DFT results

* C (Fd-3m), under a constant hydrostatic tension of 2 GPa, in tension along [100], other stresses relaxed, stress and strain counted from the hydrostatic state: RPBE (remark: not checked against measurements) ideal tensile strength (first peak of the true stress) 191.2 GPa, engineering tensile strain at the peak stress 37.5 %
* the Σ3 (111)[1-10] symmetric tilt grain boundary in fcc Ir, pulled along its normal at 0 K with the lateral lattice held, 12-site bicrystal 2.7 Å across at its narrowest with boundaries 13 Å apart, 450 eV cutoff: PBEsol (remark: not checked against measurements; usually a few % past an instability) ideal tensile strength (the highest normal stress) 50.3 GPa
* AlN (P63mc), ordered alloy with Cd on 1 of 8 Al sites, wurtzite structure, neutral Al7CdN8 cell of symmetry P3m1, in tension along [0001], other stresses relaxed: HSE06 on r2SCAN geometries (remark: not checked against measurements; earlier instabilities weren't tested) ideal tensile strength (estimated at r2SCAN's peak strain) 33.4 GPa
* GaAs (F-43m), periodically ordered alloy containing 1 Ge_Ga per 8 Ga lattice sites, cell formula Ga7GeAs8, SG F-43m, charge 0, tensile axis [111], other σij = 0: r2SCAN (remark: not checked against measurements; earlier instabilities weren't tested) ideal tensile strength (first peak of the true stress) 11.7 GPa, engineering tensile strain at the peak stress 16.7 %, change in the ideal tensile strength from the pure host's -11.4 %